wurtzite GaN, pair made of a vacant Ga site and a S atom occupying a N lattice site, charge 0, spin 1, about C1 symmetry, nucleus: Ga with 4 N at 1.93 to 1.95 Å, 1.93 Å from the atom with the most spin / DD-PBE0 on HSE06 geometries (remark: the isotropic part lacks core polarization) / A_iso(⁶⁹Ga) -50.3 MHz / ⁶⁹Ga anisotropic hyperfine parameter b (A∥ = a + 2b) 0.48 MHz
zinc-blende GaAs [F-43m, no. 216], Pt atom occupying a Ga lattice site, charge -2, spin 1/2, about Cs symmetry, nucleus: Ga with 4 As at 2.44 to 2.48 Å, 4.02 Å from the atom with the most spin, mean of 2 alike / HSE06 (remark: the isotropic part lacks core polarization) / A_iso(⁶⁹Ga) 40.7 MHz / ⁶⁹Ga anisotropic hyperfine parameter b (A∥ = a + 2b) 3.39 MHz